formula & symmetry & functional & remark & alloy formation enthalpy from the Amm2 parent compounds AlB₃N₄ and AlGa₃N₄ [meV per atom] \\
\hline
AlGa₂BN₄ & Amm2, No. 38 & DFT-PBEsol & doubtful: the cell and its end members may not have kept one structure & 131.5 \\